DFT results

Ta2Ti2Ca3N8 (C2/m) by DFT-r2SCAN -> magnetization M 0.0 μB/atom
Pa3Te (Pm-3m) by DFT-PBE -> magnetization M 0.0 μB/atom
ε-bismuth trioxide by DFT-r2SCAN -> magnetization M 0.0 μB/atom
AuLiO2 (C2/m) by r2SCAN+rVV10 -> magnetization M 0.0 μB/atom
grossite monocalcium dialuminate by DFT-r2SCAN -> magnetization M 0.0 μB/atom
KLu4Au5 (P4/mmm) by r2SCAN+rVV10 -> magnetization M 0.0 μB/atom
Li2Ba2Ge3 (Cmcm) by DFT-PBE -> magnetization M 0.0 μB/atom
cubic strontium difluoride (Fm-3m) by DFT-r2SCAN -> magnetization M 0.0 μB/atom
CaAlTeI3 (P21/m) by r2SCAN+rVV10 -> magnetization M 0.0 μB/atom
gamma-VH2 (Fm-3m) by DFT-PBE -> magnetization M 0.0 μB/atom
ordered Ba0.5Sr0.5Ge (Pmmn) by DFT-PBE -> magnetization M 0.0 μB/atom
Ni5Pu (P6/mmm) by DFT-r2SCAN -> magnetization M 0.5 μB/atom
VRh (Cmmm) by DFT-r2SCAN (remark: the magnetic order is undecided) -> magnetization M 0.0 μB/atom
Ga3Pd5 (Pbam) by DFT-r2SCAN -> magnetization M 0.0 μB/atom
ZrIr2Si2 (P4/nmm) by DFT-r2SCAN -> magnetization M 0.0 μB/atom
BaYPt2 (Pmmn) by DFT-r2SCAN -> magnetization M 0.0 μB/atom
LaTlO2 (P-3m1) by DFT-r2SCAN -> magnetization M 0.0 μB/atom
NiYLaI (Pnma) by r2SCAN+rVV10 -> magnetization M 0.0 μB/atom
Gd6N (P-31m) by DFT-r2SCAN -> magnetization M 0.0 μB/atom
MgI (P-3m1) by r2SCAN+rVV10 -> magnetization M 0.0 μB/atom
K2ZnF4 (Pbam) by DFT-r2SCAN -> magnetization M 0.0 μB/atom
Al12Os (Im-3) by DFT-r2SCAN -> magnetization M 0.0 μB/atom
Li2CO3 (P63/mcm) by DFT-r2SCAN -> magnetization M 0.0 μB/atom
Sr3NTe (Pm-3m) by r2SCAN+rVV10 -> magnetization M 0.0 μB/atom